Computed values

hydroxylated α-Al₂O₃ (0001) facet with bridge-bonded OH at a surface concentration of 15.3/nm², C atom (in C10H14IrO4; bonded to 3 H and C; C-C 1.52 Å; one of 2 alike) of the adsorbed product of the step O-H* + Ir(acac)3 → O-Ir(acac)2* + Hacac, coverage 0.73 per nm²
functional: HSE06 ΔSCF on r²SCAN+rVV10 geometries
remark: not checked against measurements; the product may have lower forms
core-level C 1s binding-energy shift (relative to C bonded to 3 H and C in gaseous Ir(acac)3): -1.29 eV